Calculated properties

| Crystal | Space group | Case | Theory | Remark | Result |
|---|---|---|---|---|---|
| alpha-Al<sub>2</sub>O<sub>3</sub> | R-3c, no. 167 | complex formed by Al-site Si and O-site Cl, charge +1, spin 1/2, about C1 symmetry, nucleus: Si with 3 O at 1.68 to 1.73 Å and 1 Cl at 2.38 Å, part of the defect and with the most spin | HSE | this charge is never the stable one; the isotropic part lacks core polarization | ²⁹Si isotropic hyperfine coupling constant -2270 MHz; anisotropic part b of the silicon-29 hyperfine interaction (where A∥ = a + 2b) -51.1 MHz |
| Si3Ge (P-4m2) with Tl on 1.04% of the Si sites (3.8×10²⁰ cm⁻³) | - | ordered alloy, periodic array of neutral dopants, site beside 2 Si and 2 Ge, at the undoped r2SCAN lattice, site symmetry mm2, no spin-orbit coupling | r²SCAN | not checked against measurements; another form is close in energy, and other methods may prefer it | doping-induced shift of the lowest sublevel of the split valence band edge -0.413 eV; spectral weight w of the lowest-lying state split from the VB edge 8 %; doping-induced shift of the second-lowest VBM-derived level -0.320 eV; spectral weight carried by the second-lowest component of the split valence band maximum 14 %; doping-induced shift of the third-lowest split valence band edge level 0.124 eV; spectral weight of the third-lowest component of the split valence band edge 41 % |
| baddeleyite (ZrO<sub>2</sub>) | - | Zr-site Sn, total spin moment of 1 μB in the +1 charge state and 0 μB in the 0 charge state | DD-r2SCAN | such values missed their lab check | accepting-mode phonon energy ħΩ for charge state +1, along the +1/0 configuration coordinate 32 meV; lattice relaxation energy in charge state 0, starting from the relaxed structure of charge state +1 1.31 eV; dimensionless Huang–Rhys coupling constant S for the defect relaxing in charge state 0 from its charge +1 geometry 33; accepting-mode phonon energy ħΩ for charge state 0, along the +1/0 configuration coordinate 35 meV; luminescence band width at 0 K for capture of an electron by the defect with charge +1 0.57 eV |
| Ga-site vacancy close to the Al<sub>2</sub>SiO<sub>5</sub>/GaN(0001) interface | - | d = 6.1 Å from interface 1 into GaN, (0001) Ga-face of GaN abutting Al<sub>2</sub>SiO<sub>5</sub>, NN: 4 N | HISS | one site in one model; a metastable level in HSE06; the defect moves or rebonds away from this site; a broken-symmetry spin state; the same calculation in HSE06 missed its lab check | ε(+2/+1) − E<sub>VBM</sub>, GaN 1.63 eV |
| SiHCl<sub>3</sub>(ads) → SiHCl<sub>2</sub>(ads) + Cl(ads) on tetragonal WSi<sub>2</sub>(112) (Si termination, Si precoverage 14.5 nm⁻²) | - | supercell area of 1.24 nm² | harmonic transition-state theory on rev-vdW-DF2 | this method missed its lab check on clean surfaces' barriers; an adsorbed state may be short-lived; the search may have missed a lower arrangement of the layer; the saddle is mainly another motion than the bond's breaking | log10(k<sub>1</sub>/s⁻¹), forward step, T = 200 °C 8.2; log10(k<sub>1</sub>/s⁻¹), forward step, T = 300 °C 8.9; log10(k<sub>1</sub>/s⁻¹), forward step, T = 400 °C 9.4 |
| a-In-Ga-O (cation ratio In:Ga = 1:2) | - | In atom (with a share of the trapped electrons; neighbours O at 2.15, 2.23, 2.25 and 2.31 Å; nearest metal Ga at 2.74 Å; 1.59 Å from the defect) at an O vacancy (charge 0; the missing O was bonded to 1 In and 2 Ga; nearest metals In at 1.6 Å, Ga at 1.7 Å, Ga at 2.4 Å, Ga at 3.2 Å and Ga at 3.7 Å) | r²SCAN | such values missed their lab check, which had only other elements; a learned potential made the glass | nuclear quadrupole interaction constant C_Q(¹¹⁵In) 234 MHz; quadrupole asymmetry parameter η 0.42 |
| hexagonal La<sub>2</sub>O<sub>3</sub> | - | complex formed by La-site Al and La-site Al, charge 0, atom: O with 2 Al at 1.81 to 1.86 Å and 2 La at 2.56 to 2.57 Å, 1.8 Å from the defect | r²SCAN | - | ground-state q<sub>Bader</sub>(O) -1.61 e; shift in the QTAIM atomic charge of O from its value in the defect-free crystal -0.25 e |
| OH-terminated α-cristobalite SiO<sub>2</sub>(101) with 4.9 single Si-OH groups per nm² | - | band of the torsion of OH bonded to Si (mixed with the bend of OH bonded to Hf; one mode per cell) at the reacting site after the step O-Hf(C5H5)(NMe2)(OH)* + H2O → O-Hf(C5H5)(OH)2* + HNMe2 (earlier: HfCp(NMe2)3 binds at O-H and loses NMe2 as HNMe2, then H2O replaces the grafted group's NMe2 with OH, releasing HNMe2), 1.6 nm² surface cell | rev-vdW-DF2 | such values missed their lab check in r2SCAN+rVV10; the product may have lower forms | vibrational frequency in the harmonic approximation 748 cm-1 |
| hafnium substituting for zinc near the interface of amorphous HfO<sub>2</sub> on amorphous InGaZn<sub>4</sub>O<sub>7</sub> | - | site in the amorphous InGaZn<sub>4</sub>O<sub>7</sub> film, 2.1 Å off interface 1, CN = 4 (O) | HSE | one site in one model; shallow levels aren't counted | Fermi-level-independent charge state in the band gap of amorphous InGaZn<sub>4</sub>O<sub>7</sub> 2 e |
| heavily S-doped GaAlAs<sub>2</sub> (P-4m2) with 3.12% substitution on the As sublattice (6.8×10²⁰ cm⁻³) | - | ordered alloy, neutral dopants in a periodic supercell, undoped r2SCAN lattice parameters, without SOC | r²SCAN | the same calculation in HSE06 missed its lab check | optical band gap widening of the undoped host with the same number of electrons in the rigid-band model 0.374 eV; optical effective mass of the undoped host in the rigid-band approximation at the same electron concentration 0.329 m_0; rigid-band unscreened plasma energy of the pristine host at equal electron density 1.69 eV |
| amorphous indium gallium zinc oxide (In:Ga:Zn = 10:1:1 in atomic ratio) with interstitial oxygen | - | site hosting a peroxo group at defect charge 0, one O having In and Ga neighbors at 2.12 and 2.15 Å respectively, its partner two In at 2.17 and 2.18 Å | r²SCAN | a learned potential made the glass; not checked against measurements, and a related check on crystals missed; a single hole may be bound too weakly; one site in one model; includes a lasting rearrangement of the glass; a lower form of another sort isn't counted | effective electron correlation energy (U) -0.49 eV |
| gas-phase dissociation MnCp(CO)2(CNMe) → MnCp(CO)2 + CNMe | - | CNMe: methyl isocyanide | PBE0-D3(BJ)//ωB97X-D3(BJ) | not checked against measurements; the double hybrid and the other functionals disagree; a ground state's spin is unsure | BDE at 0 K 1.99 eV |
| O_i near the a-HfO<sub>2</sub>/a-InGaZnO<sub>4</sub> interface | - | 6.9 Å into the amorphous InGaZnO<sub>4</sub> layer from interface #2, charge-0 geometry bonded to 1 In + 1 O + 1 Zn, charge--2 geometry bonded to 1 Ga + 3 Zn | r²SCAN | one site in one model; shallow levels aren't counted; includes a wider rearrangement of the stack; the defect moves or rebonds away from this site; its depth differs with its charge | energetically favored charge state with the Fermi level at the top of the valence band of amorphous InGaZnO<sub>4</sub> 0.00 e; stable charge state at the CBM of amorphous InGaZnO<sub>4</sub> -2 e |
| H-covered Si(110) with one adatom bound to each topmost Si | - | etch step (*Si)(*SiH)2SiH → the surface without it + SiH2(g) (SiH2 leaving, with its neighbour's H), cell area 1.25 nm² | HSE06-D3(BJ)//r2SCAN+rVV10 | a structure isn't fully relaxed; its k-points omit Γ, so the gap may be too wide; the saddle covers only part of the step | theoretical energy gap E<sub>g</sub> of the thin slab with its surface states at the transition state 1.07 eV |
| c-BN | - | complex formed by a N-site vacancy and B-site C, charge +1, spin 1/2, about C3v symmetry, nucleus: B with 4 N at 1.55 to 1.58 Å, 2.46 Å from the atom with the most spin, mean of 3 alike | r2SCAN on HSE06 geometries | - | boron-11 quadrupole coupling constant (QCC) 0.43 MHz; net spin within the atom's Voronoi cell 0.019 electrons |
| bilayer of GaSe-type GaInS2 (S-Ga-In-S from the bottom) on PtSe2 in AbC AccA stacking | - | stacking listed bottom to top, anions in uppercase, layers strained to a common in-plane lattice constant | r2SCAN+rVV10 | not checked against measurements | VBM relative to the vacuum level above (at 0.24 of the way from Γ to K) -6.165 eV; proportion of the valence-band-edge state localised in layer 1 from the bottom 74 %; proportion of the valence-band-edge state localised in layer 2 from the bottom 26 %; conduction band minimum (CBM) relative to the top-side vacuum level, at 0.48 of the way from Γ to M -4.654 eV; fraction of the CBM probability density in layer 1 from the bottom 95 %; fraction of the CBM probability density in layer 2 from the bottom 5 % |
| the reaction NiCl2* → NiCl* + Cl* on Al/Ni-terminated NiAl(110) precovered with 5.3 C2H5 per nm² | - | 0.94 nm² cell | optB88-vdW//rev-vdW-DF2 | the same calculation in rev-vdW-DF2 missed its lab check on clean surfaces' barriers; the layer has a lower arrangement that the search missed; the saddle has no imaginary mode on a rigid slab; counts from the reactant's rearranged layer; the top may be too high, as its layer is in a higher form than the reactant's | transition-state energy relative to the gas-phase reactant -2.26 eV; coverage-induced shift of the transition-state energy from its clean-surface value, both relative to the gas phase 0.60 eV |
| thermal ALD of IrAl on Al/Ir-terminated IrAl(110) from Ir(Me-amd)(CO)2, then Al(CH3CH(CH2)CH3)3 | - | doses: 10 Pa for 2 s then 100 Pa for 10 s, with 5 s purges, Me-amd: N,N'-dimethylacetamidinate | a mean-field microkinetic model on r2SCAN+rVV10//rev-vdW-DF2 (worse than guessing on published processes) | this model missed its lab check; growth from the precursor alone may be false; the precursor already loosens a ligand as it lands; the model has no sink for the precursor's carbon, so any that stays limits growth; unlimited, CVD-like growth from an endless supply of gas, off the film's composition, with solid C favoured | net Ir GPC at 200 °C 2.1 atoms/nm² |
| diffusion of the pair of substitutional Cl and a vacancy on Si sites along the (112)[1-10] symmetric tilt grain boundary in C11b MoSi2 | - | - | RPBE | not checked against measurements | segregation energy of the defect from the MoSi<sub>2</sub> lattice interior (negative = trapped at the boundary) -2.16 eV |
| β-Ga<sub>2</sub>O<sub>3</sub> | - | complex formed by O-site N and Ga-site Li, charge 0, spin 1/2, on the O site with 3 Ga at a mean 1.91 Å and the Ga site with 6 O at a mean 2.00 Å, about C1 symmetry, nucleus: O with 1 N at 1.36 Å and 1 Ga at 1.96 Å, 1.36 Å from the atom with the most spin | HSE | - | oxygen-17 hyperfine interaction tensor eigenvalue closest to zero 12.4 MHz; intermediate-magnitude principal value of the ¹⁷O hyperfine tensor 15.6 MHz; largest-magnitude principal value of the ¹⁷O hyperfine tensor -109 MHz; core-polarization contribution to the ¹⁷O isotropic hyperfine coupling constant 33.1 MHz |
| In<sub>2</sub>O<sub>3</sub> in the amorphous state | - | O atom (bonded to 3 In; 3.13 Å from the defect) at interstitial H (charge +1; as a hydroxyl; nearest metals In at 2.4 Å, In at 2.6 Å, In at 2.7 Å, In at 2.9 Å and In at 3.0 Å) | HSE06 on r2SCAN geometries | such values missed their lab check; a learned potential made the glass | C_Q (e²qQ/h) of ¹⁷O 4.85 MHz |
| adsorbed SiF<sub>2</sub>I<sub>2</sub> on Ni–Si-terminated NiSi(010) (lattice constants ordered b < a < c) | - | - | detailed balance with unit sticking on rev-vdW-DF2 | this method missed its lab check on binding energies | base-10 logarithm of the desorption rate constant in s⁻¹ at 200 °C 10.7; base-10 logarithm of the desorption rate constant in s⁻¹ at 300 °C 11.7; base-10 logarithm of the desorption rate constant in s⁻¹ at 400 °C 12.3 |
| bare Ir(111) | - | O atom (bonded to H and Si, and to Ir of the surface) of intact adsorbed SiMe3(OH), coverage 0.98 per nm² | r2SCAN+rVV10 | - | O-H bond distance 0.97 Å; O-Si bond distance 1.71 Å; r(O_ads–Ir_surf) 2.21 Å; z − z(top heavy atom of the adsorbate-free surface) 2.3 Å |
| the reaction TiCl4* + SiCl3* → TiCl3* + SiCl4* on Si/Ti-terminated C54-TiSi2(131) (axes a < b < c) | - | - | r2SCAN+rVV10//rev-vdW-DF2 | this method puts whole depositions too far uphill | reaction energy with each species adsorbed separately 1.36 eV |